Simulation summary

| Formula | Space group | Case | observed | Method | Remark | Result |
|---|---|---|---|---|---|---|
| ordered In<sub>2</sub>S<sub>2</sub>Te<sub>0.5</sub>Se<sub>0.5</sub> | Imm2 | - | - | r²SCAN+D3(BJ) | - | average high-frequency dielectric constant 5.114; mean long-wavelength refractive index 2.261 |
| AuCoO2 | R-3m | - | - | PET-OMAD-S (machine-learned potential) | - | elastic constant C<sub>44</sub> 45.99 GPa; Poisson's ratio ν<sub>H</sub> in the Hill approximation 0.340; polycrystalline longitudinal sound velocity 5.183 km/s; transverse acoustic velocity v<sub>T</sub> in polycrystalline form 2.553 km/s; Debye characteristic temperature from elastic data 386.8 K |
| ordered Mg<sub>0.5</sub>Zn<sub>0.5</sub>S<sub>0.5</sub>Se<sub>0.5</sub> | R3m | ε<sub>biax</sub> = +1.5% in the (10-10) plane | - | CHGNet 0.3.0 (machine-learned potential) | - | E<sub>strained</sub> − E<sub>unstrained</sub> 1.892 meV per atom; mean in-plane normal stress in the tension-positive convention 0.845 GPa |
| Li<sub>6</sub>YLuAs<sub>4</sub> | C2/m | - | - | LDA | doubtful: the gap is so narrow that the bands may be crossed or inverted | calculated E<sub>g</sub> 0.1 eV |
| ordered PbS<sub>0.5</sub>Se<sub>0.5</sub> | I4<sub>1</sub>/amd | - | - | PET-MAD-S 1.6 (machine-learned potential) | without LO-TO splitting | highest optical phonon frequency at Γ 172 cm-1 |
| elemental sulfur (S) | C222<sub>1</sub> | - | S (Fddd): band gap 2.65 eV (298 K) | r²SCAN+D3(BJ) | - | calculated E<sub>g</sub> 1.9 eV |
| ordered Ge<sub>0.125</sub>Si<sub>0.875</sub> | P-4m2 | ε<sub>biax</sub> = +4.5% in the (001) plane, all other strains zero | - | PBEsol0 | - | calculated E<sub>g</sub> 1.4 eV |
| CuAgCdSnS<sub>4</sub> | I-4 | - | - | GAM | - | Debye characteristic temperature from elastic data 240.3 K |